crystal; symmetry; system; functional; remark; result; observed
Ge1 Li2 Zn1; F-43m, no. 216; (110) surface plane, 6.5 Å thick layer; PBE; -; vacuum work function 3.90 eV; -
Nb1 Se4 W1; P-6m2, no. 187; Nb(W)^{0} defect, 24-atom supercell; GFN1-xTB (tight binding); -; electronic DOS in a window of about ±0.4 eV centered on the Fermi energy 0.733 states/eV per atom; -
Co1 F4 Li1; P2_1/c, no. 14; (010) surface plane, 7.2 Å thick layer; HSE06; not the ground state; ionization potential 10.32 eV; -
NaBi; P4/mmm; Cd substituting for Bi, 1 in 16; LAK; doubtful: it includes the strain energy of another functional's geometry; substitution energy 0.17 eV; -
1T-HfSe2; P-3m1; sheet, 1 layer; PBE+rVV10L; -; electron affinity χ 4.99 eV; -
rock-salt AlAs; Fm-3m; -; GFN1-xTB (tight binding); -; K0 92 GPa; AlAs (zincblende, F-43m): bulk modulus 77 GPa
In4 S1 Se2 Te1; Pm, no. 6; -; PBEsol+D3(BJ); -; hole eff. mass (directional harmonic avg.) 0.141 m_0; -
Li1 Na1 S1; F-43m, no. 216; -; PET-OMAD-S (machine-learned potential); -; V/N 19.4 Å3/atom; -